[RPBE ΔSCF on r²SCAN+rVV10 geometries] Mo(110)-(2×1) with 0.5 ML of O in threefold hollow sites, surface O atom (bonded to 3 Mo, and to Mo of the adsorbate; 0.1 Å above the adsorbate-free surface's top heavy atom) beside intact adsorbed MoO2Cl2, coverage 0.89 per nm² (remark: its lab check passed, but had no case like this; partly dissociated, with a bond stretched by over 18%): O 1s binding energy (referenced to the Fermi level, calibrated to one measured line) = 530.85 eV
[LAK ΔSCF on r²SCAN geometries] TiN(001)/a-ZrO₂/TiN(001) MIM structure, mean line of the regular O atoms 3 to 5.5 Å from the metal in the amorphous ZrO2 in a stack (remark: one small model of the interface; the stack has a lower, rebuilt form; the oxide's binding energies are probably too high): O 1s binding energy relative to the Fermi level, calibrated to one measured line = 530.83 eV
[r²SCAN ΔSCF on r²SCAN+rVV10 geometries] hydroxylated m-HfO₂(1̄11) slab with 2.3 singly coordinated and 2.3 bridge-bonded OH groups per nm² of surface, surface O atom (bonded to 2 H and Hf; donating an H bond to F; 0.5 Å above the adsorbate-free surface's top heavy atom) beside reacted HF (split into F (on Hf) and H (on O)), coverage 0.76 per nm² (remark: its lab check passed, but had no case like this; other products may be lower): BE(O 1s) relative to E_vac of the surface prior to adsorption (single-line experimental calibration) = 539.12 eV, ΔEB(O 1s) relative to the substrate line = 3.91 eV, initial-state O 1s chemical shift referenced to the substrate signal = 1.86 eV, final-state contribution to the O 1s core-level shift relative to the substrate peak = 2.05 eV
[r²SCAN ΔSCF on r²SCAN+rVV10 geometries] clean α-Al₂O₃(0001) surface, surface O atom (bonded to 3 Al, and to B of the adsorbate; 0.1 Å above the adsorbate-free surface's top heavy atom) beside intact adsorbed BF3, coverage 0.73 per nm² (remark: its lab check passed, but had no case like this; partly dissociated, with a bond stretched by over 18%): BE(O 1s) relative to E_vac of the surface prior to adsorption (single-line experimental calibration) = 537.27 eV, ΔEB(O 1s) relative to the substrate line = 1.93 eV, initial-state O 1s chemical shift referenced to the substrate signal = 1.38 eV, final-state contribution to the O 1s core-level shift relative to the substrate peak = 0.55 eV
[r²SCAN ΔSCF on r²SCAN+rVV10 geometries] (2×2)-O/Ru(0001) (0.25 ML, hcp hollow), surface O atom (bonded to 3 Ru, and to Al of the adsorbate; 0.1 Å above the adsorbate-free surface's top heavy atom) beside intact adsorbed AlCl3, coverage 0.99 per nm² (remark: its lab check passed, but had no case like this): O 1s binding energy (referenced to the Fermi level, calibrated to one measured line) = 530.77 eV
[r²SCAN ΔSCF on r²SCAN+rVV10 geometries] 4H-SiC(0001), with one H on each top Si atom, O atom (in OH; bonded to H, and to Si of the surface; donating an H bond to O) of reacted O3 (split into OH (with H from the slab, on Si) and HO2 (with H from the slab, on Si)), coverage 1.02 per nm² (remark: other products may be lower): BE(O 1s) relative to E_vac of the surface prior to adsorption (single-line experimental calibration) = 536.95 eV
[HSE06 ΔSCF on r²SCAN+rVV10 geometries] α-cristobalite SiO2(101) with 4.9 single silanols per nm², O atom (in C4H10AlO4; bonded to H and O; accepting an H bond from O, donating an H bond to O) of the adsorbed product of the step O-AlMe(OiPr)* + O3 → O-Al(OiPr)(CH2-OOOH)* (earlier: AlMe2(OiPr) monomer binds at O-H and loses Me as CH4), coverage 0.61 per nm² (remark: its lab check passed, but had no case like this; the product may have lower forms; less sure, as electrons probably drifted into a level that the hole pulls down): BE(O 1s) relative to E_vac of the surface prior to adsorption (single-line experimental calibration) = 539.57 eV, ΔEB(O 1s) relative to the substrate line = 1.62 eV
[PBEsol ΔSCF on r²SCAN+rVV10 geometries] gaseous tetracarbonylnickel (Ni(CO)4), O atom (bonded to C; one of 4 alike), isolated molecule (remark: its lab check passed, but lacked some of these elements): O 1s core ionization energy (vacuum-level reference, calibrated using one measured peak) = 540.31 eV, ΔBE(O 1s) vs. gas-phase H₂O (reference O bonded to 2 H) = 0.41 eV
[r²SCAN ΔSCF on r²SCAN+rVV10 geometries] (111) face of TiN with a full O adlayer, one-third H-capped, occupying the positions of the missing next N layer, O atom (in C4H8O; bonded to C, and to 3 Ti of the surface) of reacted butanal (turned into C4H9O2 (with OH from the slab, on Ti)), coverage 1.08 per nm² (remark: its lab check passed, but had no case like this; an idealized termination; other products may be lower): O 1s binding energy (referenced to the Fermi level, calibrated to one measured line) = 531.70 eV
[RPBE ΔSCF on r²SCAN+rVV10 geometries] Ir(111)-(2×2)-O (θ = 1/4, fcc sites), surface O atom (bonded to Ir, and to C of the adsorbate; 0.8 Å above the adsorbate-free surface's top heavy atom) beside intact adsorbed CoCp(CO)2, coverage 0.98 per nm² (remark: its lab check passed, but had no case like this; partly dissociated, with a bond stretched by over 18%; at best metastable, as a reacted form is lower; a bond of the surface opens): O 1s binding energy (referenced to the Fermi level, calibrated to one measured line) = 530.30 eV
[r²SCAN ΔSCF on r²SCAN+rVV10 geometries] adsorbate-free (111) surface of CoSi₂ with Si/Co/Si as its top three atomic layers, O atom (in OH; bonded to H, and to Si of the surface; accepting an H bond from O) of reacted H2O2 (split into OH (on Si) and OH (on Co and Si)), coverage 0.91 per nm² (remark: its lab check passed, but had no case like this; other products may be lower): O 1s binding energy (referenced to the Fermi level, calibrated to one measured line) = 531.60 eV
[r²SCAN ΔSCF on r²SCAN+rVV10 geometries] bare Si(100), with buckled dimers (p(2×2)), O atom (bonded to C and Si; one of 3 alike) of intact adsorbed Si(OEt)4, coverage 0.85 per nm² (remark: its lab check passed, but had no case like this; at best metastable, as a reacted form is lower): BE(O 1s) relative to E_vac of the surface prior to adsorption (single-line experimental calibration) = 538.10 eV
[HSE06 ΔSCF on r²SCAN+rVV10 geometries] amorphous InGaZnO4 with 6.9 OH per nm², surface O atom (bonded to H, Ga and In; donating an H bond to O; 2.7 Å below the surface's top heavy atom) (remark: its lab check passed, but had no case like this; one small patch, and a learned potential made the glass; the surface is metastable, as it has a lower form): O 1s core ionization energy (vacuum-level reference, calibrated using one measured peak) = 535.99 eV, ΔEB(O 1s) relative to the substrate line = 1.46 eV
[r²SCAN ΔSCF on r²SCAN+rVV10 geometries] hydroxylated m-ZrO₂(1̄11) slab with 4.5 bridge-bonded OH per nm² of surface, O atom (in C5H7O2; bonded to C, and to 2 Zr of the surface) of reacted acetylacetone (enol) (split into C5H7O2 (on Zr) and H (on O)), coverage 0.75 per nm² (remark: its lab check passed, but had no case like this; other products may be lower): BE(O 1s) relative to E_vac of the surface prior to adsorption (single-line experimental calibration) = 536.46 eV, ΔEB(O 1s) relative to the substrate line = 1.80 eV, initial-state O 1s chemical shift referenced to the substrate signal = 1.17 eV, final-state contribution to the O 1s core-level shift relative to the substrate peak = 0.63 eV
[r²SCAN ΔSCF on r²SCAN+rVV10 geometries] fluorinated hexagonal La2O3(0001), with 15.0 F per nm² (remark: its lab check passed, but had no case like this; one of several forms of this termination; the surface is metastable, as it has a lower form; the substrate's O line converged slowly): oxygen 1s ionisation energy (interior line, approx. 6 Å below the surface, relative to vacuum, calibrated against a single measured line) = 534.39 eV